Calculated properties

According to DFT-r2SCAN, Y3Pd2Al7 (R-3m) has a mean Bader charge (Y) of 1.51 e, a mean Bader charge (Pd) of -2.46 e and a mean Bader charge (Al) of 0.05 e. According to DFT-r2SCAN, Gd2Pd2O5 (gadolinium palladium oxide) (P4_2/m, tetragonal) has a mean Bader basin volume (Gd) of 13.9 Å³, a mean Bader basin volume (Pd) of 15.4 Å³ and a mean Bader basin volume (O) of 11.3 Å³.